Q: What does GW (G0W0 from r2SCAN) give for CdZnTe2 [Pmm2] (+2% biaxial strain in the (001) plane)?
A: The calculated band gap is 1.80 eV.

Task: estimate the HISS+SOC result for Mg₂AuAg [P4/mmm].
Answer: calculated band gap 0.00 eV

Q: What does PBEsol give for wurtzite BP [P63mc]?
A: The calculated band gap is 0.83 eV.
Experiment gives BP (phase not stated) a band gap of 2.1 eV (indirect, approximate).

Q: What does N12 give for BaCa₂S₃ [Immm]?
A: The calculated band gap is 2.26 eV.

Task: estimate the LMBJ result for MgSiO₃ (magnesium metasilicate) [R32] (at p = 8 GPa).
Answer: calculated band gap 7.51 eV
Experiment gives MgSiO3 (enstatite, Pbca) at ambient pressure a band gap of 8.8 eV (300 K, normal-incidence specular reflectance).

Task: estimate the HSE06 result for WAlS₄ [Cmmm] ([100], [001] shear strain component = +3.6%).
Answer: calculated band gap 0.00 eV

Q: What does r2SCAN+rVV10 give for ZrMo₂N₃ [P4/mmm]?
A: The calculated band gap is 0.00 eV.

Task: estimate the HISS result for HfAg2 [P4/nmm].
Answer: calculated band gap 0.00 eV

Q: What does HSE06 give for V₂Ir₃Ga [P4/mmm]?
A: The calculated band gap is 0.00 eV.

Task: estimate the HISS result for Hg4AsP7 [P1].
Answer: calculated band gap 2.16 eV

Task: estimate the r2SCAN+D4 result for ordered In₀.₂Al₀.₈P [R3m] ((0001) in-plane biaxial strain of +0.5%).
Answer: calculated band gap 1.47 eV

Task: estimate the HISS+SOC result for Cs₂CaCd₂S₄ [C2/m].
Answer: calculated band gap 3.46 eV

Task: estimate the PBEsol result for In₂PbBr₂I₂ [C2/m].
Answer: calculated band gap 1.22 eV

Q: What does evGW0@PBEsol give for In2C3N6 [C2/m] (+3% uniaxial strain along [100], other dimensions held)?
A: The calculated band gap is 2.55 eV.

Q: What does r2SCAN give for ordered In₀.₇₅Ga₀.₂₅As₀.₇₅P₀.₂₅ [R3m] (remark: doubtful: the gap is so narrow that the bands may be crossed or inverted)?
A: The calculated band gap is 0.07 eV.

Q: What does vdW-DF-cx give for Cs₂KNaOI₂ [Immm] ((001) in-plane biaxial strain of +2.4%)?
A: The calculated band gap is 1.53 eV.